First-principles data

Within r2SCAN+rVV10, substitutional W_Ni at the coincidence boundary between NiAl (110) and two graphene sheets (lowest-energy configuration, one solute atom per 1.04 nm² of interface, 9:20 surface-cell coincidence, in-plane rotation of 30°, in-plane strains of 0.8% and -1.2% in the graphene) (remark: an idealized interface, with no sites tried inside the graphene) is found to have a solute-to-nearest-Al distance for the W solute of 2.58 Å, a solute-to-nearest-Ni distance for the W solute of 2.86 Å, a solute-to-nearest-C distance for the W solute of 3.52 Å, an atoms-in-molecules (AIM) charge of the W solute atom of -2.25 e and a site volume of the W solute from Voronoi tessellation of 17.1 Å³.